Simulation summary

Ta$_{24}$MoW$_{11}$ (Cm)
functional: r2SCAN+SOC
density of states within about 0.4 eV of the Fermi level: 0.940 states/eV per atom

CaAgGa4 (C2/m), (110) surface, 15.3 Å film
functional: r2SCAN meta-GGA
work function: 3.86 eV